Calculated properties

Y-Fe-Al compound YFe4Al [F-43m], (110) surface plane | r2SCAN meta-GGA | work function 3.61 eV
Ba-Sn compound BaSn3 [P63/mmc], (10-11) surface plane | r2SCAN meta-GGA | work function 3.72 eV
SrAuAs [P63/mmc], (10-13) surface | r2SCAN meta-GGA | work function 2.80 eV
Sc7Ni2Te2 (scandium nickel telluride) [Imm2], (010) surface plane | r2SCAN meta-GGA | work function 3.75 eV
ZrIr [Cmcm], (010) surface | r2SCAN meta-GGA | work function 3.84 eV
Nb-W-Mo compound NbW2Mo8 [C2/m], (132) surface plane | r2SCAN meta-GGA | work function 4.00 eV
CuNi3O6 (copper nickel oxide) [P-1], (-121) surface plane | r2SCAN meta-GGA | work function 5.83 eV
Sc-V-Al compound ScV2Al4 [I4/mmm], (101) surface plane | r2SCAN meta-GGA | work function 4.61 eV
La3Ge2Cl [Immm], (001) surface plane | r2SCAN meta-GGA | work function 2.32 eV
Ti3NbC [C2/m], (10-2) surface | r2SCAN meta-GGA | work function 3.63 eV
Zr-Rh-Al compound Zr2RhAl3 [R-3m], (21-31) surface plane | r2SCAN meta-GGA | work function 3.88 eV
HoAu3Al7 [R-3c], (11-23) surface | GGA-PBEsol | work function 4.08 eV
OsGe2 (osmium germanide) [C2/m], (10-1) surface plane | r2SCAN meta-GGA | work function 4.68 eV
Au-Tl compound AuTl8 [I4/mmm], (310) surface plane | r2SCAN meta-GGA | work function 3.52 eV
Co-Be compound CoBe2 [Cmcm], (021) surface plane, ISPIN = 1 | r2SCAN meta-GGA | work function 4.38 eV
Cu6Zn2Ge (copper zinc germanide) [P-1], (210) surface plane | r2SCAN meta-GGA | work function 4.78 eV
Th-Sc-Co compound ThSc2Co9 [R-3m], (01-18) surface plane | r2SCAN meta-GGA | work function 3.82 eV
Sc3NiSn2 [Pnma], (100) surface | r2SCAN+rVV10 | work function 4.22 eV
Cs-Hg-Bi compound CsHg3Bi [Cmcm], (131) surface plane | r2SCAN+rVV10 | work function 3.48 eV
Ho-Fe-Al compound Ho2FeAl3 [R-3m], (01-12) surface plane | r2SCAN+rVV10 | work function 3.57 eV
Ga2PbTe (gallium lead telluride) [I-42d], (100) surface plane | r2SCAN+rVV10 | work function 4.19 eV
Ta-W-Os compound Ta2WOs [Fm-3m], (211) surface plane | r2SCAN meta-GGA | work function 4.12 eV
Zr3ZnO (zirconium zinc oxide) [Cmcm], (130) surface plane | r2SCAN meta-GGA | work function 3.71 eV
ScGe2 (scandium germanide) [Cmcm], (131) surface plane | DFT-LDA | work function 4.22 eV